DFT results

zinc-blende AlAs, Nb_Al center; DD-RSH-CAM; shortest Nb–As bond length, q = +2 2.48 Å; Nb off-site displacement, q = +2 0.10 Å; shortest Nb–As bond length, q = +1 2.51 Å; Nb off-site displacement, q = +1 0.10 Å; shortest Nb–As bond length, q = 0 2.54 Å; Nb off-site displacement, q = 0 0.06 Å